Q: What does DFT-r2SCAN give for an In atom (bonded to 5 O; 2.70 Å from the defect) at interstitial H (charge -1; as H on metal; nearest metals Ga at 1.6 Å, Ga at 2.5 Å, In at 2.7 Å, Ga at 3.2 Å and Ga at 3.8 Å) in low-density amorphous InGaZnO$_4$ (5.24 g/cm³) (remark: not checked against measurements; a learned potential made the glass; usually not the lowest form at this charge; without the cell's charged background, about 0.2 eV higher per unit of positive charge; with the core hole its sign may differ)?
A: The In 1s XPS binding energy shift (initial-state approximation) referenced to the mean of all In sites in the defect-free film is -0.05 eV and the In 1s binding energy shift in the initial-state approximation, relative to the same atom without the defect is -0.02 eV.

Task: estimate the DFT-r2SCAN result for an In atom (bonded to 6 O; 2.77 Å from the defect) at interstitial H (charge -1; as H on metal; nearest metals Ga at 1.8 Å, In at 1.8 Å, Zn at 2.5 Å, In at 2.8 Å and Ga at 2.8 Å) in amorphous In-Ga-Zn oxide (In:Ga:Zn = 4:2:3) (remark: not checked against measurements; a learned potential made the glass; usually not the lowest form at this charge; without the cell's charged background, about 0.2 eV higher per unit of positive charge; with the core hole its sign may differ).
Answer: In 1s XPS binding energy shift (initial-state approximation) referenced to the mean of all In sites in the defect-free film -0.17 eV and In 1s binding energy shift in the initial-state approximation, relative to the same atom without the defect 0.07 eV

Q: What does DFT-r2SCAN give for an In atom (bonded to 4 O; 2.87 Å from the defect) at an O vacancy (charge 0; the missing O was bonded to 2 In and 1 Ga; nearest metals Ga at 1.6 Å, In at 2.0 Å, In at 2.6 Å, In at 2.9 Å and In at 3.7 Å) in indium gallium oxide (amorphous, 3 In per 1 Ga) (remark: not checked against measurements; a learned potential made the glass; with the core hole its sign may differ)?
A: The In 1s XPS binding energy shift (initial-state approximation) referenced to the mean of all In sites in the defect-free film is 0.46 eV and the In 1s binding energy shift in the initial-state approximation, relative to the same atom without the defect is -0.09 eV.

Q: What does DFT-r2SCAN give for an In atom (bonded to 4 O; 3.51 Å from the defect) at an O vacancy (charge 0; the missing O was bonded to 4 In; nearest metals In at 1.7 Å, In at 1.9 Å, In at 2.4 Å, In at 2.7 Å and In at 3.5 Å) in In-Ga-Zn oxide (amorphous, 4:1:1 metal atomic ratio) (remark: not checked against measurements; a learned potential made the glass; with the core hole its sign may differ)?
A: The In 1s XPS binding energy shift (initial-state approximation) referenced to the mean of all In sites in the defect-free film is -0.12 eV and the In 1s binding energy shift in the initial-state approximation, relative to the same atom without the defect is 0.15 eV.

Q: What does DFT-r2SCAN give for an In atom (neighbours O at 2.08, 2.13, 2.19, 2.26, 2.28 and 2.29 Å; nearest metal Ga at 3.00 Å; 3.1 Å from the defect) at interstitial H (charge +1; as a hydroxyl; nearest metals Ga at 2.3 Å, Ga at 2.3 Å, Zn at 2.7 Å, In at 2.8 Å and Zn at 3.0 Å) in amorphous In-Ga-Zn oxide (In:Ga:Zn = 2:1:2) (remark: not checked against measurements; a learned potential made the glass; without the cell's charged background, about 0.2 eV higher per unit of positive charge; with the core hole its sign may differ)?
A: The In 1s XPS binding energy shift (initial-state approximation) referenced to the mean of all In sites in the defect-free film is -0.08 eV and the In 1s binding energy shift in the initial-state approximation, relative to the same atom without the defect is 0.31 eV.

Task: estimate the DFT-r2SCAN result for an In atom (with a share of the trapped electrons; neighbours O at 2.18, 2.21, 2.27, 2.29 and 2.33 Å; nearest metal In at 2.88 Å; 3.69 Å from the defect) at interstitial H (charge -1; as a hydroxyl; nearest metals Zn at 2.3 Å, Zn at 2.5 Å, In at 2.8 Å, In at 2.8 Å and Zn at 2.9 Å) in amorphous In-Ga-Zn oxide (In:Ga:Zn = 3:1:2) (remark: not checked against measurements; a learned potential made the glass; it may ionize in a larger cell; metals trap two of the electrons, and in HSE06 such forms are almost never as stable as charge +1; without the cell's charged background, about 0.2 eV higher per unit of positive charge; with the core hole its sign may differ).
Answer: In 1s XPS binding energy shift (initial-state approximation) referenced to the mean of all In sites in the defect-free film -0.06 eV and In 1s binding energy shift in the initial-state approximation, relative to the same atom without the defect -0.08 eV

Task: estimate the DFT-r2SCAN result for an In atom (bonded to 6 O; 3.17 Å from the defect) at interstitial H (charge -1; as a hydroxyl; nearest metals Zn at 2.6 Å, In at 2.6 Å, Zn at 3.0 Å, In at 3.0 Å and In at 3.2 Å) in In-Ga-Zn oxide (amorphous, 5:1:3 metal atomic ratio) (remark: not checked against measurements; a learned potential made the glass; it may ionize in a larger cell; metals trap two of the electrons, and in HSE06 such forms are almost never as stable as charge +1; includes a lasting rearrangement of the glass; without the cell's charged background, about 0.2 eV higher per unit of positive charge; with the core hole its sign may differ).
Answer: In 1s XPS binding energy shift (initial-state approximation) referenced to the mean of all In sites in the defect-free film -0.30 eV and In 1s binding energy shift in the initial-state approximation, relative to the same atom without the defect -0.56 eV

Task: estimate the DFT-r2SCAN result for an In atom (bonded to 5 O; 3.59 Å from the defect) at an O vacancy (charge 0; the missing O was bonded to 2 In and 1 Ga; nearest metals Ga at 1.8 Å, In at 2.1 Å, In at 2.6 Å, In at 3.1 Å and In at 3.2 Å) in amorphous In-Ga-Zn oxide (In:Ga:Zn = 10:1:1) (remark: not checked against measurements; a learned potential made the glass; it may ionize in a larger cell; with the core hole its sign may differ).
Answer: In 1s XPS binding energy shift (initial-state approximation) referenced to the mean of all In sites in the defect-free film -0.22 eV and In 1s binding energy shift in the initial-state approximation, relative to the same atom without the defect 0.00 eV